1. In2AlGa5Te4S4 (Cm): HSE06+D3 calculated band gap 0.6 eV
2. Sc2CrF8 (C2/m), (110) slab, 15.3 Å film: HISS calculated band gap 5.2 eV